crystal; space group; theory; unscreened free-electron (Drude) plasma energy [eV]; smallest principal Drude plasma energy ħω_p [eV]; energy of the lowest plasmon mode [eV]; solar absorptance of an opaque sample [%]; visible transmittance T_vis at a film thickness of 10 nm [%]; spectral width of the hyperbolic regime [eV]
Ga2 La1 Y1; Amm2; r2SCAN; 2.30; 2.06; 12.74; 49; 26; 0.00